Computed values

At the r2SCAN level, TlYTe₂ [R3m, #160] shows a mean atomic volume of 35 Å^3/atom.